First-principles data

Task: estimate the HISS result for the (100) surface of BaCu8P4 in P-1 (15.1 Å film).
Answer: workfunction 4.97 eV

Task: estimate the LDA result for a neutral N vacancy (site 3 of 4) in Ga3N2As in P3m1 (36-atom cell, from the pure elements) (remark: doubtful: it includes the strain energy of another functional's geometry).
Answer: formation energy 3.10 eV

Q: What does revTPSS give for HfTiNbMn3 in I4/mmm?
A: The density of states within about 0.4 eV of the Fermi energy is 0.851 states/eV per atom, the degree of spin polarisation around EF is -38.28 % and the largest on-site spin moment is 1.718 μB.

Q: What does HSE06 give for a neutral S vacancy (3-fold site) in Rh3S8 in R-3 (33-atom cell)?
A: The density of states within about 0.4 eV of the Fermi energy is 0.193 states/eV per atom.